Simulation summary

Task: estimate the SevenNet-l3i5 (machine-learned potential) result for Co2ZrLaSi2 (space group P-3m1) (-1% biaxial strain in the (0001) plane).
Answer: volume per atom 17.5 Å3/atom

Task: estimate the LAK result for Pb3GeSn2 (space group P3m1).
Answer: computed band gap 0.00 eV

Q: What does PET-OMat-S (machine-learned potential) give for Ni3Pb (space group Pm-3m)?
A: The minimum optical phonon frequency ω_min at the Γ point (imaginary modes negative) is 105.9 1/cm.

Task: estimate the GGA-PBEsol result for Cr2SiMoC4 (space group P3m1).
Answer: net spin moment 0.32 μB per atom

Q: What does LDA give for Cd3ZnSe2Te2 (space group Amm2) (remark: doubtful: the gap is so narrow that the bands may be inverted)?
A: The mh* (harmonic average over directions) is 0.071 m0.

Q: What does PET-MAD-S 1.6 (machine-learned potential) give for CdLaYAl (space group F-43m)?
A: The volume per atom is 26.9 Å3/atom.

Task: estimate the PET-MAD-S 1.6 (machine-learned potential) result for GaMgZn2Sr (space group I4mm) (remark: without LO-TO splitting).
Answer: ω_max(Γ) 249 1/cm

Q: What does HSE12 give for δ′-NbN (-0.8% uniaxial strain along [0001])?
A: The mean density of states in a window of roughly ±0.2 eV centred on EF is 0.113 states/eV per atom, the strain energy is 1.463 meV per atom and the tension-positive uniaxial stress is -5.500 GPa.

Q: What does r²SCAN give for V3Ba2O9 (space group P21) (+0.5% biaxial strain in the (001) plane)?
A: The minimum optical phonon frequency ω_min at the Γ point (imaginary modes negative) is 46.99 1/cm.

Task: estimate the MACE-MPA-0 (machine-learned potential) result for FeCo2AlC (space group P4/mmm) (+1% biaxial strain in the (100) plane).
Answer: strain energy 2.729 meV per atom and mean in-plane stress (negative in compression) 4.100 GPa

Task: estimate the GGA-PBEsol result for Cs2SnBrI3 (space group Immm).
Answer: compression modulus 14 GPa

Task: estimate the PET-OMAD-S (machine-learned potential) result for SnSbAs2 (space group Cm).
Answer: volume per atom 24.3 Å3/atom